DFT results

Calculations on a (001) slab of YSc₂Te₄ (~13 Å thick, indexed on the ordered crystal's axes, outermost Te replaced by S) with v2-sregTM yield a WF of 4.55 eV.
With GGA-PBEsol, we obtain for the (100) face of monoclinic Pd₂GeSi in #4 (14.8 Å slab) a WF of 4.64 eV.
Calculations on the (100) surface of Sc3GeN in P4/mbm (12.2 Å film) with GGA-PBEsol yield a WF of 2.65 eV.
With HSE, we obtain for the (10-10) surface of hcp Ba in P63/mmc (11.3 Å film) a WF of 2.37 eV. As measured, Ba (Im-3m) has a work function of 2.48 eV (polycrystal, photoelectric).
With TASK, we obtain for the (101̄0) face of trigonal La₂PdAl₆ in #164 (5.2 Å slab) a WF of 2.08 eV.
Calculations on the (11-20) surface of BaLaAl2Ge2 in P-3m1 (4.3 Å film) with HSE yield a WF of 3.54 eV.
Calculations on the (110) face of tetragonal PtIn₅ in #140 (7.0 Å slab) with HISS yield a WF of 4.14 eV.
With HSEsol, we obtain for the (100) face of tetragonal IrSn₄ in #125 (9.5 Å slab) a WF of 4.38 eV.
With r²SCAN, we obtain for a (010) film of MgSc3Zn (about 10 Å thick ({001} on the underlying tetragonal axes), with Lu for the outermost Sc) a WF of 3.38 eV.
Calculations on a (101̄0) slab of Sr₂RhGa₆ (thickness ≈ 10 Å, indices referred to the ordered cell) with GGA-PBEsol yield a WF of 2.78 eV.
With GGA-PBEsol, we obtain for the (100) face of tetragonal TaIr₈ in #139 (8.2 Å slab) a WF of 4.95 eV.
Calculations on the (100) face of monoclinic V₇W₂Mo₂ in #12 (16.2 Å slab) with HSE yield a WF of 3.39 eV.
Calculations on the (001) face of monoclinic LaRhGe in #12 (20.7 Å slab) with GGA-PBEsol yield a WF of 2.54 eV.
With r²SCAN+D3(BJ), we obtain for a 2D sheet of tetragonal Pd₅BiSe₂ in #139 (3-layer-thick film) a WF of 4.82 eV.
With HSE, we obtain for the (010) face of orthorhombic TaCo in #63 (8.3 Å slab) a WF of 3.80 eV.
Calculations on a (010) slab of CN (≈11 Å thick, C → Si substitution at the outermost C sites) with N12 yield a WF of 4.97 eV.
With HSE03, we obtain for the (101) face of tetragonal Sc₂Ge in #129 (10.6 Å slab) a WF of 2.50 eV.
Calculations on the (110) face of cubic RhNiCuZn in #216 (4.1 Å slab) with HSE yield a WF of 4.42 eV.
Calculations on the (010) face of monoclinic YHf₅N₆ in #12 (14.5 Å slab) with r²SCAN yield a WF of 3.56 eV.
Calculations on the (010) surface of Sc6GeSe2S3 in C2/m (11.2 Å film) with HSEsol yield a WF of 3.03 eV.
Calculations on a (111) slab of Hf₂Co₆B (~9 Å thick, indexed on the ordered crystal's axes, outermost Co replaced by Ir) with GGA-PBEsol yield a WF of 5.30 eV.
Calculations on a (010) slab of AgIn₅ (≈13 Å thick, In → Pb substitution at the outermost In sites) with optB88-vdW yield a WF of 3.75 eV.
With GGA-PBEsol, we obtain for the (110) face of monoclinic Ba₂Mg₃Pt₂ in #12 (4.0 Å slab) a WF of 2.24 eV.
Calculations on the (110) face of tetragonal TaNbWMo in #99 (4.5 Å slab) with HSE yield a WF of 4.59 eV.